With GW (G0W0 from PBE), we obtain for tetragonal lithium hydroxide [P4/nmm] (+0.75% axial strain in the [100] direction) a computed bandgap energy of 7.47 eV.
Calculations on Pb3HfTi2O9 [P-3m1] with r2SCAN+rVV10 yield a computed bandgap energy of 2.51 eV.